Computed values

decomposition of surface-bound Ir(CH₂CHCH₂)(CO)₃ to surface-bound Ir(CH₂CHCH)(CO)₃ and H on Ir(211) with 7.7 coadsorbed NH per nm², surface cell area 1.82 nm² by harmonic transition-state theory on rev-vdW-DF2 (remark: this method missed its lab check on clean surfaces' barriers; an adsorbed state may be short-lived; it may split as it lands; the barrier may be far too high, as the path may not begin at the reactant's lowest pose; the barrier may be far too high, as the top wasn't joined to the reactant; no saddle, as the path falls straight to the products; may be too fast, as any rise to the separated fragments isn't counted; further bonds break past the saddle) -> log10 of the forward rate constant in s⁻¹ (200 °C) 2.6, log10 of the forward rate constant in s⁻¹ (300 °C) 4.4, log10 of the forward rate constant in s⁻¹ (400 °C) 5.7
reaction Rh(CH2CHCHCH2)(Cp)* → Rh(CH2CHCCH2)(Cp)* + H* on Rh(111) precovered with 7.6 CO per nm², surface cell area 1.57 nm² by harmonic transition-state theory on optB88-vdW//rev-vdW-DF2 (remark: the same calculation in rev-vdW-DF2 missed its lab check on clean surfaces' barriers; an adsorbate's ring lies on the surface, and has nearly left its metal; may be too fast, as any rise to the separated fragments isn't counted) -> log10 of the forward rate constant in s⁻¹ (200 °C) 0.2, log10 of the forward rate constant in s⁻¹ (300 °C) 2.5, log10 of the forward rate constant in s⁻¹ (400 °C) 4.1
N₂O* → N₂* + O* on ethylbenzene-precovered Ru(0001) (1.3 molecules/nm²), 1.59 nm² cell, PhEt: ethylbenzene by harmonic transition-state theory on r2SCAN+rVV10//rev-vdW-DF2 (remark: the same calculation in rev-vdW-DF2 missed its lab check on clean surfaces' barriers) -> log10 of the forward rate constant in s⁻¹ (200 °C) 11.5, log10 of the forward rate constant in s⁻¹ (300 °C) 11.8, log10 of the forward rate constant in s⁻¹ (400 °C) 12.1, log10 of the backward rate constant in s⁻¹ (300 °C, per site at unit coverages) -13.2, log10 of the reaction probability per collision from the gas (300 °C, if the layer doesn't block it) 0.0